Calculated properties

Measurements on MgTiO3 (R-3) find a band gap of 3.7 eV (geikielite). geikielite (magnesium titanate) (R3̄, no. 148) was studied in mBJ, where its calculated minimum vertical band gap equals 4.610 eV.
Ag₃CdPt₆ (Pm, no. 6) (ε_biax = +0.75% in the (010) plane) was studied in hybrid DFT (HSE06), where its calculated bandgap equals 0.00 eV.
ordered PtTeSe₀.₅S₀.₅ (Pm, no. 6) was studied in MS1, where its near-Fermi-level density of states (DOS, window half-width ≈ 0.2 eV) equals 0.253 states/eV per atom.
Within DFT (r2SCAN), CdO₂Sr (R3̄m, no. 166) is found to have a calculated bandgap of 2.24 eV.
Zn3SSe2 (I-4m2) was studied in Stillinger-Weber (force field), where its frequency of the lowest Γ-point optical mode (negative values denote imaginary frequencies) equals 94.75 cm^-1.
chalcopyrite silver gallium telluride was studied in DFT (PBEsol), where its Hill shear modulus equals 18.15 GPa, its Hill Young's modulus EH equals 48.47 GPa, its second-order elastic constant C11 equals 65.69 GPa, its second-order elastic constant C12 equals 41.57 GPa, its second-order elastic constant C13 equals 41.44 GPa and its second-order elastic constant C33 equals 62.12 GPa.
AlNH2 (Cm) was studied in DFT-LDA, where its calculated minimum vertical band gap equals 4.042 eV.
Within SevenNet-0 (machine-learned potential), Cu3Au-type HfPt₃ (ε_biax = -0.75% in the (001) plane) is found to have an elastic strain energy of 1.334 meV/atom and a ⟨σ∥⟩ (tension positive) of -1.762 GPa.
Sr6Te5Se (C2/m) was studied in DFT (PBEsol), where its aggregate shear-wave velocity VS equals 2.154 km s⁻¹ and its Debye temperature derived from elastic moduli equals 217.5 K.
Within hybrid DFT (HSE06), AlLaSn (P63/mmc) is found to have a second-order elastic constant C44 of 54.86 GPa, a Poisson's ratio from the Hill-averaged bulk and shear moduli of 0.234, a polycrystalline longitudinal elastic wave velocity vl of 4.534 km s⁻¹, an aggregate shear-wave velocity VS of 2.672 km s⁻¹ and a Debye temperature derived from elastic moduli of 295.8 K.
CuNi₂W (P4/mmm, no. 123) was studied in MACE-MPA-0 (machine-learned potential) (remark: without LO-TO splitting), where its highest Γ-point phonon frequency equals 234 cm^-1.
AsN₂SiTi₄ (P6̄m2, no. 187) was studied in DFT (r2SCAN), where its density equals 5.312 g/cm^3, its mean nearest-neighbour distance equals 2.237 Å, its unit cell dimension a equals 3.092 Å, its c-axis length equals 12.17 Å and its mean distance between the arsenic site and the 12 closest atoms equals 2.838 Å.